Calculated properties

W(CO)6 adsorbed on bare Si(100), with buckled dimers (p(2×2)), coverage 0.85 per nm², reacted: split into WC5O5 (on Si) and CO (on Si), 1 W-C bond opened by HSE06-D3//r²SCAN+rVV10 (remark: the same calculation in r2SCAN+rVV10 missed its lab check; other products may be lower) → adsorption energy of the reacted state relative to the gas-phase molecule (negative if exothermic) -1.94 eV
HNMe2 adsorbed on amorphous SiO2 with 4.1 OH per nm², coverage 0.69 per nm², reacted: C2H8N (with H from the surface, unbound) by HSE06-D3//r²SCAN+rVV10 (remark: the same calculation in r2SCAN+rVV10 missed its lab check; one small patch, and a learned potential made the glass; the surface is metastable, as it has a lower form; other products may be lower) → adsorption energy of the reacted state relative to the gas-phase molecule (negative if exothermic) -1.07 eV